Calculated properties

Sc4RuPd3 (110) surface [P4/mmm], 11.3-Å-thick slab
functional: HISS
remark: doubtful
density of states within about 0.2 eV of the Fermi energy: 0.504 states/eV per atom